Calculated properties

[DFT (r2SCAN)] Zn4SiP4 (space group P-4m2): heat of formation = -0.28 eV per atom
[DFT (r2SCAN)] Ba3TiO5 (space group R3c): heat of formation = -3.15 eV per atom